{"formula": "amorphous Ga-Zn oxide (Ga:Zn = 1:1)", "case": "Zn atom (neighbours O at 1.85, 1.92 and 1.95 Å; nearest metal Ga at 2.64 Å; 2.34 Å from the defect) at an O vacancy (charge +2; the missing O was bonded to 1 Ga and 3 Zn; nearest metals Ga at 2.1 Å, Zn at 2.2 Å, Zn at 2.3 Å, Zn at 2.4 Å and Zn at 3.7 Å)", "xc": "r2SCAN meta-GGA", "remark": "such values missed their lab check; a learned potential made the glass", "nuclear quadrupole coupling constant C_Q of ⁶⁷Zn [MHz]": 48.6, "quadrupolar asymmetry parameter ηQ": 0.66}